Calculated properties

amorphous HfO₂ with 6.7 F atoms/nm², surface Hf atom (bonded to 3 O and 3 F, and to P of the adsorbate; 2.7 Å below the adsorbate-free surface's top heavy atom) beside intact adsorbed PH3, coverage 0.84 per nm² | r²SCAN on r²SCAN+rVV10 geometries (remark: one small patch, and a learned potential made the glass; the surface is metastable, as it has a lower form; a bond of the surface opens) | Bader charge of Hf (ground state) 2.63 e | Bader charge of Hf (with the core hole, counting its charge) 2.76 e